{"formula": "ordered Hf0.25Ti0.5Zr0.25N", "sg": "P3m1", "case": "cell parameters taken from HfTi2MoN4", "xc": "PBEsol", "room-temperature resistivity [μΩ·cm]": 17.8}